| formula | symmetry | theory | remark | bulk over shear modulus | longitudinal sound speed [km/s] | transverse sound speed [km/s] | mean sound speed [km/s] | Debye temperature [K] | minimum lattice thermal conductivity [W/(m K)] |
|---|---|---|---|---|---|---|---|---|---|
| Fe1 Pt6 Rh1 | P4/mmm | r2SCAN | metallic, and in good metals electrons carry most of the heat | 2.75 | 4.50 | 2.23 | 2.50 | 303 | 0.82 |
| N1 O1 Ti2 | P4/mmm | r2SCAN | metallic, and in good metals electrons carry most of the heat | 1.75 | 9.07 | 5.17 | 5.74 | 806 | 2.4 |
| Cs3NpO4(OH)2·3H2O | C2/c | r2SCAN | - | 2.25 | 3.00 | 1.59 | 1.77 | 220 | 0.60 |
| C3H6AuIN2S | P21/c | r²SCAN+rVV10 | - | 2.22 | 2.44 | 1.30 | 1.45 | 184 | 0.51 |
| Ce3 Cu1 S7 Si1 | P63 | r2SCAN | - | 1.85 | 4.98 | 2.79 | 3.11 | 330 | 0.75 |
| Ge1 Pt1 Si1 Sr1 | Cmcm | r2SCAN | metallic, and in good metals electrons carry most of the heat | 2.14 | 4.37 | 2.34 | 2.62 | 284 | 0.67 |
| Al15 Cu2 La5 Pt3 | I4mm | r2SCAN | metallic, and in good metals electrons carry most of the heat | 1.78 | 5.19 | 2.94 | 3.27 | 358 | 0.83 |
| Ti8Ru3Pd | P4/mmm | r2SCAN | metallic, and in good metals electrons carry most of the heat | 2.04 | 6.24 | 3.40 | 3.79 | 455 | 1.2 |
| La2PtSn2 | C2/m | r2SCAN | metallic, and in good metals electrons carry most of the heat | 2.16 | 3.74 | 2.00 | 2.23 | 220 | 0.47 |
| Ca2PtGaO6 | P21/c | r2SCAN | metallic, and in good metals electrons carry most of the heat | 2.38 | 6.56 | 3.40 | 3.81 | 506 | 1.5 |
| Au1 Sn1 Y2 | P21/m | r2SCAN | metallic, and in good metals electrons carry most of the heat | 2.13 | 4.00 | 2.15 | 2.40 | 241 | 0.53 |
| Pd3 Si1 Y4 | Pmm2 | r2SCAN | metallic, and in good metals electrons carry most of the heat | 3.28 | 4.38 | 2.04 | 2.29 | 242 | 0.59 |